LC-ωPBE-D3(BJ)/SMD//B3LYP-D4 with no outer waters run on aqueous conversion of [Ga(C9H6NO)(H2O)4]²⁺ (octahedral, singlet, ligand bound by 1 phenolic O and 1 ring N) to [Ga(C9H7NO)(OH)(H2O)4]²⁺ (octahedral, singlet, ligand bound by 1 phenolic O, protonated at ring N), balanced by liquid water; ligand, in any protonation state: 8-hydroxyquinolinate (remark: not checked against measurements) finished: change in standard Gibbs free energy at 25 °C = 29.0 kJ mol⁻¹
r2SCAN meta-GGA run on cuprite (dicopper oxide), pair made of a H interstitial defect and a Cu-site vacancy, charge 0, C3v symmetry, local vibrational mode: the 3rd highest of 5, mostly of atoms other than the defect's H, in a phonon gap (remark: may depend on the cell's size and k-points) finished: fraction of the mode's kinetic energy on a nearby O atom (largest contribution among 3 such atoms) = 0.39, fraction of the mode's kinetic energy on one O atom 1.03 Å from the defect H atom = 0.29, normalized kinetic energy distribution (KED) weight of the O atom contributing 2nd most to the mode out of 3 nearby = 0.05, fractional contribution of a nearby oxygen atom to the kinetic energy of the mode (3rd highest of 3 such contributions) = 0.04, fraction of the mode's kinetic energy localized on the defect's H atom = 0.03
RPBE on r²SCAN geometries run on tantalum metal (Ta) in P42/mnm, tetragonal, Rh impurity (remark: the same calculation in r2SCAN missed its lab check) finished: equilibrium activation energy for diffusion by the interstitial mechanism, relative to its most stable site = 4.20 eV
HSE06//r²SCAN+rVV10 run on initially bare α-quartz SiO2(0001), closed by siloxane bridges, after replacing 0.7 O per nm² by 2 Cl each, reaction O(surface) + Cl2(g) → 2 Cl(surface) + 1/2 O2(g), 1.44 nm² cell (remark: not checked against measurements; a rebuilt layer, which a real surface needn't reach) finished: average reaction energy from zero to this coverage = 0.57 eV
PBEsol on HSE06 geometries run on 3C-carborundum in F-43m, cubic, Mg at the Si position, 3C polytype, charge 0, spin 1, about C3v symmetry, nucleus: C with 4 Si at 1.88 to 1.89 Å, 2.92 Å from the atom with the most spin, mean of 6 alike finished: ¹³C isotropic hyperfine parameter a_iso = 3.81 MHz, ¹³C anisotropic hyperfine parameter b (A∥ = a + 2b) = 2.72 MHz, site spin magnetisation (Voronoi-cell integration) = 0.050 electrons
TASK run on missing silicon atom near the interface of amorphous SiO2 grown on amorphous InGaZnO4, 1.8 Å from interface 1 on the amorphous SiO2 side (remark: one site in one model; includes a wider rearrangement of the stack; the same calculation in HSE06 missed its lab check) finished: Et − Ev (+2/+1), a-InGaZnO4 = 0.21 eV, Et − Ev (+1/0), a-InGaZnO4 = 1.62 eV
r²SCAN+rVV10 run on initially bare α-Al2O3(0001), after replacing 10.2 O per nm² by S, reaction O(surface) + 1/2 S2(g) → S(surface) + 1/2 O2(g), surface area of 1.37 nm² per cell (remark: not checked against measurements; a rebuilt layer, which a real surface needn't reach) finished: average reaction energy from zero to this coverage = 2.50 eV
HSE06 ΔSCF on r²SCAN geometries run on c-indium sesquioxide, pair made of Mo at the In position and C at the O position, charge +1, on the In site with 6 O at 2.13 to 2.23 Å, atom: O with 1 Mo at 1.95 Å and 3 In at 2.26 to 2.38 Å, 2.0 Å from the defect (remark: such values missed their lab check) finished: binding-energy shift of the O 1s photoemission peak from its position in the defect-free material = 0.78 eV
rev-vdW-DF2 run on hydroxylated monoclinic ZrO2(-111), with 4.5 bridging OH per nm², ordered monolayer of the silanetriol C4H12O3Si (O-H* + R-Si(OH)3 → O-Si(OH)2R* + H2O, R = butyl), 4.51 molecules per nm², 2 per cell (remark: this kind of calculation missed its lab check; such tilts were far too large; the silanes aren't cross-linked; includes a rearrangement of the surface) finished: tail tilt ⟨θ⟩ from the surface normal = 20 °
rev-vdW-DF2 run on atomic F on the Mo(111) surface, the most weakly bound atom of an adsorbed layer of 5.8 F atoms/nm² (3 per cell), with the others left on the surface, most stable site (remark: metastable, as a structure with another adatom moved lies lower) finished: ν_min(F) (lowest of 3 modes, fixed host) = 102 cm-1, F local vibrational mode (LVM) frequency, middle of three, host frozen = 195 cm-1, F vibrational frequency (highest of three modes, frozen lattice) = 396 cm-1
r²SCAN+rVV10 with HSE06 band edges run on BiSbTe3 in P2/m, monoclinic, P at the Te position, ordered alloy, 2n site with mixed 1 Sb / 2 Bi coordination, mean neighbour distance 3.04 Å, growth regime giving the lowest formation energy, P and Te chemical potentials of 0 and -0.22 eV referenced to the elemental phases (remark: an unsure finite-size correction; not checked against measurements) finished: ΔEf(q = +1) with the Fermi energy at the VBM = 1.51 eV, ΔEf(q = -1) with the Fermi energy at the VBM = 0.98 eV, ΔHf (EF = E_VBM + Eg/2) = 0.67 eV
r2SCAN meta-GGA run on a-GaZnO (Ga:Zn = 1:1), O atom (bonded to 2 Ga and 1 Zn; 2.99 Å from the defect) at interstitial H (charge +1; as a hydroxyl; nearest metals Zn at 2.4 Å, Zn at 2.4 Å, Zn at 2.4 Å, Zn at 2.7 Å and Ga at 2.7 Å) (remark: such values missed their lab check; a learned potential made the glass) finished: NQCC C_Q for ¹⁷O = 3.22 MHz, EFG asymmetry parameter η = 0.30
HSE06 on r²SCAN geometries run on In-Ga-Zn oxide (amorphous, 1:1:4 metal atomic ratio), H atom (neighbours In at 1.78 Å (which has 4 O), In at 2.12 Å (4 O), Zn at 2.19 Å (4 O); nearest O at 2.26 and 2.66 Å) at an O vacancy with one H 2.5 Å away (charge 0; as H on metal; the missing O was bonded to 1 In, 1 Ga and 2 Zn; the metals nearest to the vacant site are Ga at 1.8 Å, Zn at 2.1 Å, In at 2.4 Å, Zn at 2.5 Å and Ga at 3.3 Å) (remark: a learned potential made the glass; this form is never the stable one in HSE06) finished: l = 0 component of the spin population in the atom's PAW augmentation sphere = 0.009 electrons
rev-vdW-DF2 run on atomic I adsorbed on Ni/Si-terminated NiSi(111) precovered with 2.6 PF3 per nm², in-plane cell area 1.16 nm² finished: Bader charge on the adsorbate (net) = -0.41 e, Δφ on adsorption = 0.04 eV, largest harmonic frequency of the adsorbed species = 129 cm-1
r²SCAN+rVV10 run on H-passivated Ge(100)-(2×1), each dimer atom bonded to one H, reaction Ge-H* + GaMe3 → Ge-GaMe2* + CH4 (ligand exchange on a hydrogen-ended surface), A = 1.28 nm² per surface cell finished: R(H-C) in the transition-state geometry, new bond = 1.58 Å, R(Ga-Ge) in the transition-state geometry, new bond = 2.75 Å, d(Ge–H) at the TS (bond cleaved) = 1.88 Å, d(Ga–C) at the TS (bond cleaved) = 2.16 Å, lower bound on the imaginary frequency of the transition state = 1049 cm-1
RPBE on r²SCAN geometries run on Ta4N5 in I4/m, tetragonal, La at the Ta position (remark: not checked against measurements) finished: heat of solution of lanthanum (references: bulk La and bulk Ta) = 2.25 eV
optB88-vdW//rev-vdW-DF2 run on reaction AlCpI* → Al(Cp)* + I* on Al-terminated D023-ZrAl3(110) (remark: this method puts whole depositions too far uphill) finished: reaction energy with each species adsorbed separately = -0.11 eV
HSE06 (relaxed in HSE06) run on oxygen interstitial (O_i) in amorphous Ga-Zn oxide with Ga:Zn = 1:2, site whose relaxed q = 0 state is a peroxy group, bonds in Å: first O to Ga 1.86 and Zn 2.09, second O to Zn 1.91 and 2.12 (remark: a learned potential made the glass; not checked against measurements, and a related check on crystals missed; the RPA puts such levels lower in energy; one site in one model) finished: (0/-2) level's depth below the conduction band minimum = 1.39 eV
r²SCAN+rVV10 run on Zr(NEtMe)4 adsorbed on hydroxylated rutile SnO2(110), with 4.7 terminal OH and 4.7 bridging OH per nm², coverage 0.58 × 10¹⁴ cm⁻², molecular state (remark: the gap nearly closes, so it's sensitive to the cell and method; at best metastable, as a reacted form is lower in r2SCAN+rVV10) finished: Bader charge on the adsorbate (net, positive for electron loss) = 0.63 e, ΔE_vac on adsorption = -1.40 eV, modulus of the adsorbate's Hirshfeld-projected spin magnetic moment = 0.62 μB
r2SCAN meta-GGA run on inverse spinel dizinc stannate in P4122, tetragonal, W at the Sn position finished: shortest W–O bond length, q = +2 = 1.84 Å, off-center displacement of W (charge state +2) = 0.08 Å, shortest W–O bond length, q = +1 = 1.85 Å, off-center displacement of W (charge state +1) = 0.07 Å
HSE06 on r²SCAN geometries run on a-InGaO (In:Ga = 1:5), Ga atom (bonded to 5 O; to 4 O without the defect; 3.03 Å from the defect) at an O vacancy holding one H (charge +1; as H on metal; the missing O was bonded to 1 In and 2 Ga; nearest metals Ga at 1.8 Å, In at 2.3 Å, Ga at 3.0 Å, Ga at 3.6 Å and Ga at 3.7 Å) (remark: such values missed their lab check; a learned potential made the glass; includes a lasting rearrangement of the glass) finished: ⁷¹Ga quadrupole coupling constant (C_Q) = -26.9 MHz
HSE06 hybrid DFT run on out-of-plane pair of neighboring C_Se substitutions in unsupported monolayer 2H-WSe2 (remark: not checked against measurements) finished: E_bind (positive if bound) for neutral pair from neutral constituents = 0.25 eV
r²SCAN+rVV10 with HSE06 band edges run on ZB indium(III) phosphide, Cu at the In position (remark: such peaks were too low in GaN; this method missed its lab check on levels) finished: PL peak position for radiative hole capture by the -2 charge state = 0.72 eV
r2SCAN meta-GGA run on Pd_W substitutional defect in amorphous W2C, averaged over sites (remark: a learned potential made the glass) finished: Bader charge on the Pd atom = -0.34 e, atoms-in-molecules (AIM) volume of Pd = 15.6 Å3, local moment on the Pd atom = 0 μB, shortest Pd–X distance (X = any atom) = 2.22 Å
r²SCAN-D4/SMD//B3LYP-D4 run on cleavage of the Si–Si bond in the Si cluster model SiH2(SiH3)-SiH3 by aqueous F⁻, 6 added explicit waters, c(etchant) = 1 mol/L, along the associative path (remark: this method missed its lab check) finished: ΔGRC relative to isolated reactants (T = 25 °C) = 27.1 kJ mol⁻¹, Gibbs free energy of the first transition state (Si-F bond formation) relative to the separated reactants at 25 °C = 64.9 kJ mol⁻¹, free energy of intermediate 1 (adduct) at 25 °C with respect to the separated reactants = 53.6 kJ mol⁻¹, ΔG(IM2) relative to isolated reactants (bond cleaved, new group on central atom, T = 25 °C) = 100.3 kJ mol⁻¹, free-energy change for forming the third intermediate (cleaved bond, new group at the reaction centre) from the separated reactants at 25 °C = 97.4 kJ mol⁻¹, fourth transition-state free energy with respect to infinitely separated reactants (2 hydrogen transfers, 25 °C) = 99.5 kJ mol⁻¹
transition-state theory with Eckart tunneling on PW6B95-D3(BJ)//ωB97X-D3(BJ) run on gas-phase ligand exchange Ir(acac)(cod) + SiH(CH3)3 → IrH(cod) + Si(CH3)3(OC(CH3)(CHC(CH3)(O))), acac: acetylacetonate, cod: 1,5-cyclooctadiene (remark: not checked against measurements; one step's saddle wasn't found in DFT) finished: log10 of the high-pressure-limit rate constant (cm³ molecule⁻¹ s⁻¹) at 100 °C = -30.0, log10 of the high-pressure-limit rate constant (cm³ molecule⁻¹ s⁻¹) at 200 °C = -27.1, log10 of the high-pressure-limit rate constant (cm³ molecule⁻¹ s⁻¹) at 300 °C = -25.1, log10 of the high-pressure-limit rate constant (cm³ molecule⁻¹ s⁻¹) at 400 °C = -23.7
DFT (PBEsol) run on polar orthorhombic (Pca21) HfO2 with Ca on 6.25% of the cation sites and Nb on 12.5% of the cation sites, 0 GPa, Hf26Nb4Ca2O64 quasirandom supercell, single configuration (remark: not checked against measurements) finished: mean electronic dielectric constant = 5.33
binary-encounter-Bethe (BEB) theory on G0W0 levels//ωB97X-D3(BJ) run on gaseous SnBr3I, name: tribromoiodotin (remark: not checked against measurements) finished: total electron ionization cross section at 12 eV = 1.13 Å², total electron ionization cross section at 15 eV = 5.09 Å², total electron ionization cross section at 20 eV = 10.8 Å², total electron ionization cross section at 30 eV = 17.4 Å², total electron ionization cross section at 50 eV = 21.3 Å², total electron ionization cross section at 70 eV = 21.2 Å²
HSE06 hybrid DFT run on ordered Hf0.5Zr0.5O2 in Pc, monoclinic, pair made of an O-site vacancy and N at the O position, polar orthorhombic phase, Hf and Zr in alternate (001) planes, charge 0, spin 1/2, on the O site with 1 Hf and 2 Zr at a mean 2.11 Å and the O site with 2 Hf and 2 Zr at a mean 2.19 Å, about C1 symmetry, nucleus: Hf with 6 O at 2.06 to 2.27 Å and 1 N at 2.15 Å, 6.39 Å from the atom with the most spin (remark: the isotropic part lacks core polarization) finished: ¹⁷⁷Hf isotropic hyperfine parameter a_iso = 25.1 MHz, ¹⁷⁷Hf anisotropic hyperfine parameter b (A∥ = a + 2b) = 0.89 MHz
transition-state theory on RPBE//r²SCAN+rVV10 run on clean InN (10-10) facet, reaction N2H4(g) → N2H3* + H* (dissociative adsorption; N2H3 goes to the In atom and H to the N atom) at two bonded surface atoms (bare In and bare N), A = 1.61 nm² per surface cell (remark: r2SCAN+rVV10 missed its lab check on barriers) finished: log10 k (s⁻¹) for barrier crossing from the adsorbed state, 400 °C = 9.2, log10 k (s⁻¹) for barrier crossing from the adsorbed state, 550 °C = 9.9, log10 k (s⁻¹) for barrier crossing from the adsorbed state, 700 °C = 10.5
r²SCAN+rVV10 run on a free-standing (0001) film of 6 cation layers cut from wurtzite (P63mc) ZnO, 2×2 cell, with 4 × (OH⁻ added on the positive face and H⁺ added on the negative face) per 36 Å² cell (remark: not checked against measurements; without spin, though a triplet is lower in r2SCAN+rVV10) finished: mean cation–O bond length for 3-coordinate O on the negatively polarized surface = 1.97 Å, mean QTAIM charge of O coordinated by 3 cations at the negative-polarization surface = -1.26 e, ⟨d(M–OH)⟩ for μ_3-OH on the P− face = 2.09 Å, average Bader charge qB of OH bridging 3 cations on the negatively polarised face = -0.65 e, mean Bader charge of H2O bound to no cations (at the polarization's negative face) = -0.04 e
r²SCAN on r²SCAN+rVV10 geometries run on F-covered AlN(0001) (3 F per 4 topmost Al), intact adsorbed H2S, adsorbed at a surface density of 1.00 × 10¹⁴ per cm² (remark: the slab has an unscreened polarization field; a bond of the surface opens) finished: vacuum-level shift upon adsorption (vs. the adsorbate-free surface) = 0.44 eV